| Crystal | Space group | Case | Method | Result |
|---|---|---|---|---|
| L12 Fe3Ni | Pm-3m | - | DFT-LDA | total magnetic moment per atom 1.33 Bohr magnetons per atom |
| trigonal CsI2In(10-10) surface | P-3m1 | 9.0 Å thick film | HSE06@PBE | calculated direct gap Eg,dir 3.322 eV |